amorphous Ga2O3 (a-Ga2O3), Ga atom (bonded to 5 O at 1.82 to 2.15 Å), quenched structure 6, no defects by LAK on r2SCAN geometries (remark: such values missed their lab check; a learned potential made the glass) => ⁷¹Ga quadrupolar coupling constant C_Q -21.6 MHz
oxygen interstitial near the heterointerface of an amorphous HfO2 film on amorphous InGa3Zn2O8, in a-HfO2, 0.0 Å from interface 2, bonded to 2 O when q = +2 and to 2 Hf + 1 In + 1 Zn when q = -2 by HSE06 (remark: one site in one model; includes a wider rearrangement of the stack; the defect moves or rebonds away from this site; not converged with the cell's size; this method missed its lab check) => E(0/-2) − EV, with EV of amorphous InGa3Zn2O8 1.77 eV, thermodynamic transition level (0/-2), energy below the conduction band minimum of amorphous InGa3Zn2O8 1.09 eV, E(0/-2) − EV, with EV of amorphous HfO2 1.70 eV, thermodynamic transition level (0/-2), energy below the conduction band minimum of amorphous HfO2 3.85 eV
third intermediate in the aqueous cleavage of the Zr-O bond of Zr(OSiH3)2(OH)-OSiH3 (a cluster model of a silicate of Zr) by HF with H3O⁺, 3 further explicit waters, etchant at 1 mol/L, its parts already together, a path on which the metal first binds the new group; at this point: with the bond whole and a new group other than water on the metal by B3LYP-D4/C-PCM => Zr(central)–O(leaving) bond length 2.265 angstrom, zirconium–fluorine distance in the new bond 1.975 angstrom, entering group–reaction centre–leaving group bond angle 167 degrees
amorphous multicomponent oxide with In, Ga and Zn cations in a mole ratio of 2:1:3, O atom (bonded to 2 In and 1 Ga; to 2 In, 1 Ga and 1 Zn without the defect; 3.06 Å from the defect) at interstitial H (charge -1; as a hydroxyl; nearest metals Zn at 2.5 Å, Ga at 2.7 Å, Zn at 2.7 Å, In at 2.9 Å and In at 2.9 Å) by LAK on r2SCAN geometries (remark: such values missed their lab check; a learned potential made the glass; it may ionize in a larger cell; metals trap two of the electrons, and in HSE06 such forms are almost never as stable as charge +1; includes a lasting rearrangement of the glass) => C_Q(¹⁷O) 3.95 MHz
wet-chemical oxidation of silicon by an aqueous HF/H2O2 mixture as modeled at the Si-Si bond of the Si(SiH3)3-SiH3 cluster, 3 more explicit waters, c(etchant) = 1 mol/L, etchant preassembled, oxidation in multiple steps by LC-ωPBE-D3(BJ)/SMD//B3LYP-D4 (remark: this method missed its lab check) => ΔG of the reactant complex vs. separated reactants (25 °C) 26.0 kJ mol⁻¹, G(TS1) − ΣG(isolated reactants) at 25 °C (Si–F bond formation and 2 H transfers) 78.2 kJ mol⁻¹, G(INT1) − G(separated reactants) at 25 °C with the bond intact 79.8 kJ mol⁻¹, ΔG(separated reactants → TS2) for Si–Si bond cleavage at 25 °C 100.7 kJ mol⁻¹, relative Gibbs free energy of intermediate 2 at 25 °C (bond broken and not replaced, separated reactants = 0) 89.7 kJ mol⁻¹, Gibbs energy of the third transition state relative to the separated reactants (Si-O forms, O-O breaks and H transfer, 25 °C) 149.3 kJ/mol
CH3CH2OH* → CH3CH2O* + H* on Ru(0001) already carrying 5.9 × 10¹⁴ CH3/cm², supercell area of 1.02 nm² by r2SCAN+rVV10//rev-vdW-DF2 (remark: the same calculation in rev-vdW-DF2 missed its lab check on clean surfaces' barriers) => intrinsic activation energy of the surface step, from the adsorbed reactant 0.75 eV, reverse activation barrier from the separately adsorbed products 1.45 eV
Pd2Al3 [P-3m1], free-standing 0.97 nm diameter [0001] nanowire, 24 atoms per repeat, as Al14Pd10 by r²SCAN => density of states at the Fermi level 0.431 states/(eV atom)
niobium metal [Im-3m], interstitial chromium diffusion by PBEsol on r2SCAN geometries (remark: not checked against measurements; activation energies built on it missed their lab check) => activation energy for migration in three dimensions 0.12 eV
the gas-phase dissociation Pt(MeCp)HMe2⁻ (rearranged) → PtHMe2 + MeCp⁻ by ωB97M-V//ωB97X-D3(BJ) (remark: not checked against measurements) => energy of dissociation at 0 K 1.87 eV
monoclinic (P21/c) ZrO2 where Al occupies 6.25% of the cation sites and H occupies 3.12% of the anion sites, fully relaxed Zr30Al2O62H2 supercell, one special quasi-random structure by LDA (remark: not checked against measurements) => min(apc, bpc, cpc) 5.088 angstrom, length of the middle pseudocubic axis 5.140 angstrom, largest of the three pseudocubic cell lengths 5.230 angstrom
SrTiO3(001) (tetragonal phase, TiO2 termination, no adsorbates), etch step CH2F2(g) → CH2F (on 1 O and 1 Ti) + F (on 1 Ti) (CH2F2 breaking its C-F bond), 1.21 nm² supercell by HSE06-D3(BJ)//r2SCAN+rVV10 (remark: not checked against measurements) => adsorption energy before reaction (negative if bound) -0.56 eV, E(product) − E(separated reactants) -2.23 eV
amorphous multicomponent oxide with In, Ga and Zn cations in a mole ratio of 10:1:1, O atom (bonded to 2 In, 1 Ga and 1 Zn; 2.92 Å from the defect) at an O vacancy with one H 2.7 Å away (charge -1; as H on metal; the missing O was bonded to 3 In; the metals nearest to the vacant site are Ga at 1.6 Å, In at 2.1 Å, In at 2.1 Å, In at 2.2 Å and In at 3.9 Å) by HSE06 on r2SCAN geometries (remark: such values missed their lab check; a learned potential made the glass; it may ionize in a larger cell; metals trap two of the electrons, and in HSE06 such forms are almost never as stable as charge +1) => C_Q(¹⁷O) 2.70 MHz
6-atom Pd cluster on TiN(111) terminated by a complete O layer at the positions of the next N layer, most stable structure that is 3D or stands on the surface by r2SCAN+rVV10 (remark: an idealized termination) => closest Pd···Pd contact within the cluster 2.51 angstrom, shortest bond length to surface O 2.12 angstrom, sum of the Bader charges of the cluster atoms 0.92 e, Hirshfeld-partitioned net spin moment on the supported cluster 2.5 Bohr magnetons, adhesion energy relative to the free cluster frozen in its supported geometry (positive = bound) 3.68 eV
4H-SiC [P63mc], F on C's site next to vanadium (V, which isn't a vacancy) on Si's site, 4H polytype, charge +3, spin 1/2, on the quasi-cubic site of C and the quasi-cubic site of Si, about C1 symmetry, nucleus: Si with 4 C at 1.85 to 1.95 Å and 1 V at 2.58 Å, 2.58 Å from the atom with the most spin by r2SCAN on HSE06 geometries => site spin magnetisation (Voronoi-cell integration) 0.009 electrons
the reaction Co(CO)3(NO)* → Co(CO)2(NO)* + CO* on Si-terminated CoSi2(111) precovered with 5.4 Co per nm², 1.12 nm² cell by harmonic transition-state theory on r2SCAN+rVV10//rev-vdW-DF2 (remark: the same calculation in rev-vdW-DF2 missed its lab check on clean surfaces' barriers; may include the slab's own magnetism; an adsorbed state may be short-lived; it may split as it lands; no saddle was found on the path; may be too fast, as any rise to the separated fragments isn't counted) => base-10 logarithm of the forward reaction rate constant in s⁻¹ at 200 °C 13.0, base-10 logarithm of the forward reaction rate constant in s⁻¹ at 300 °C 13.1, base-10 logarithm of the forward reaction rate constant in s⁻¹ at 400 °C 13.1
single Ge atom adsorbed on Rh(111) by transition-state theory on RPBE with PBEsol's prefactor (remark: the same calculation in r2SCAN+rVV10 missed its lab check on barriers) => per-path rate constant for hopping in the lowest-barrier direction at 25 °C 1.5e+09 s⁻¹, per-path rate constant for hopping in the lowest-barrier direction at 100 °C 6.9e+09 s⁻¹, per-path rate constant for hopping in the lowest-barrier direction at 250 °C 3.8e+10 s⁻¹, per-path rate constant for hopping in the lowest-barrier direction at 400 °C 9.7e+10 s⁻¹
SiMe3(OMe) adsorbed on bare monoclinic ZrO2(-111), molecular adsorption, coverage 0.75 nm⁻² by r2SCAN+rVV10 (remark: at best metastable, as a reacted form is lower in r2SCAN+rVV10) => shortest bond from adsorbate O to surface Zr 2.38 angstrom, largest change in d(Si–O) from the free to the adsorbed molecule 0.043 angstrom, largest change in d(C–O) from the free to the adsorbed molecule 0.035 angstrom, largest change in d(Si–C) from the free to the adsorbed molecule -0.016 angstrom
C-substituted BP (F-43m, B-site dopant fraction 3.12%, dopant concentration 1.3×10²¹ cm⁻³), periodic dopants in the neutral charge state, lattice vectors of the r2SCAN-relaxed undoped host, spin-orbit effects omitted by LAK on r2SCAN geometries (remark: not checked against measurements; the mass is rough, as the band is strongly mixed) => zone-folding-corrected Fermi velocity ratio vF(doped)/vF(undoped band) 0.95
gallium(III) nitride, indium dopant on a gallium site paired with the gallium vacancy (InGa–VGa), charge 0, spin 3/2, about Cs symmetry, nucleus: Ga with 4 N at 1.93 to 1.94 Å, 3.91 Å from the atom with the most spin, mean of 2 alike by r2SCAN on HSE06 geometries (remark: the isotropic part lacks core polarization; in a test radical the isotropic part was over 25% off the all-electron value) => Fermi contact term for ⁶⁹Ga -33.0 MHz, ⁶⁹Ga anisotropic hyperfine parameter b (A∥ = a + 2b) 1.18 MHz
amorphous In2O3 (a-In2O3), O atom (bonded to 4 In at 2.17 to 2.46 Å), quenched structure 7, no defects by LAK on r2SCAN geometries (remark: such values missed their lab check; a learned potential made the glass) => C_Q(¹⁷O) 3.12 MHz
wurtzite AlN with Mg on 8.33% of the cation sites and V on 4.17% of the cation sites, stress-free, one quasi-random Al42Mg4V2N48 cell, uniform polarization reversal through the layered hexagonal structure by LDA (remark: not checked against measurements) => transition-state energy for polarization switching, relative to the initial polar state 145.0 meV per formula unit, energy of the switched state referenced to the as-built state, dopants staying on the same sites 4.3 meV per formula unit, Ps along c (ΔP/2) 132.5 μC/cm²
Ru solute at the Ir(111)∥bcc-Ta(110) CSL interface, interfacial solute density of one atom per 0.77 nm², 6:5 surface cells in coincidence at 19.5°, tantalum layer strained by 0.8% and -1.3% by PBEsol (remark: not checked against measurements; an idealized interface, with no sites tried inside the Ta) => ΔE_seg for the most stable segregation site, bulk Ir substitutional reference (negative = attractive) 0.03 eV
Mo [Im-3m], ordered alloy with La on 1 of 16 Mo sites, neutral Mo15La cell of symmetry Pm-3m by RPBE => mean a-axis lattice parameter in terms of the host cell 3.213 angstrom
ZrSiO4 [I41/amd], F on O's site next to a vacancy of Si, charge -3, atom: Zr with 7 O at 1.99 to 2.42 Å and 1 F at 2.23 Å, 2.2 Å from the defect by PBEsol ΔSCF on r2SCAN geometries (remark: such values missed their lab check, which had only other elements) => ΔEB(Zr 3d) relative to the perfect crystal -1.05 eV
niobium trialuminide [I4/mmm], bound S–vacancy pair, with the vacancy on the Al site,, symmetry-distinct Al site of lowest energy, 4 S–Nb and 8 S–Al contacts by r2SCAN+rVV10 on rescaled r2SCAN geometries (remark: not checked against measurements) => binding energy of interstitial sulfur to the vacancy excluding ZPE (positive for attraction) 4.58 eV, Eb(S–vacancy) for interstitial S (positive = bound, incl. r²SCAN ZPE) 4.62 eV
metathesis reaction IrH(CO)4 + Zn(C2H5)2 → Ir(C2H5)(CO)4 + ZnH(C2H5) in the gas phase by PBE0-D3(BJ)//ωB97X-D3(BJ) (remark: not checked against measurements) => 298 K reaction enthalpy 44.3 kJ mol⁻¹
aluminum arsenide, oxygen dopant on an arsenic site paired with an oxygen dopant on an arsenic site (OAs–OAs), charge +2, atom: Al with 2 O at 1.89 Å and 2 As at 2.58 Å, 1.9 Å from the defect by r²SCAN => Al Bader charge q (ground state) 2.20 e, change in Al Bader charge relative to the perfect crystal 0.21 e
non-crystalline Hf2Si2O5N2, one He atom, at one cell's bottleneck, in a ring of 2 Hf, 2 Si, 2 N and 2 O atoms, centred 1.84 Å from the nearest atom of the undisturbed glass, closest contact He to O 2.06 Å by rev-vdW-DF2 on r2SCAN+rVV10 geometries (remark: not checked against measurements; a learned potential made the glass; a structure isn't fully relaxed) => diffusion activation energy ED (maximum along the most favourable pathway through the glass, measured from the most stable site) 1.57 eV
V_O near the interface of orthorhombic Hf0.5Zr0.5O2 with its (100) face on amorphous Al2O3, 5.9 Å into the orthorhombic Hf0.5Zr0.5O2 from interface 1, total charge 0, reaction: among the atoms of the O vacancy + H2, a step that breaks Zr-H and Hf-H and forms Hf-H by r²SCAN (remark: one path at one site in one model; the start was held apart, and is no minimum; not checked against measurements) => energy of the final state relative to the initial state -0.84 eV
gas-phase dissociative electron attachment e⁻ + La(NMe2)2(OH) → La(NMe2)2⁻ + OH by r2SCAN-D4//ωB97X-D3(BJ) (remark: not checked against measurements) => 0 K thermochemical threshold energy 4.57 eV
amorphous In-Ga oxide (In:Ga = 1:5), O atom (bonded to 1 In and 2 Ga at 1.82 to 2.11 Å), defect-free, quenched sample 7 by r2SCAN with semicore states (remark: such values missed their lab check; a learned potential made the glass) => C_Q(¹⁷O) 6.08 MHz
α-Al2O3 [R-3c], Ge on Al's site next to Zr on Al's site, charge -1, spin 1/2, about C3 symmetry, nucleus: Al with 6 O at 1.79 to 1.99 Å, 2.99 Å from the atom with the most spin, mean of 3 alike by PBEsol on HSE06 geometries (remark: the isotropic part lacks core polarization) => ²⁷Al Fermi contact coupling A_iso 6.87 MHz, axial part b of the aluminum-27 hyperfine interaction (A∥ = A_iso + 2b) 0.42 MHz